Calculated properties

WMo2O8 (tungsten molybdenum oxide), two-dimensional crystal | r2SCAN meta-GGA | lattice constant a 5.696 Å | thickness excluding van der Waals radii 6.973 Å
IrNiSi4 (iridium nickel silicide) (No. 166), Si-site Ge (GeSi) (4-fold site), 1 of 16 replaced | r2SCAN meta-GGA | lattice constant a 3.922 Å | c lattice constant 19.31 Å | average distance from the impurity site to the 4 nearest atoms 2.449 Å | per-atom volume change ΔV/V0 0.935 %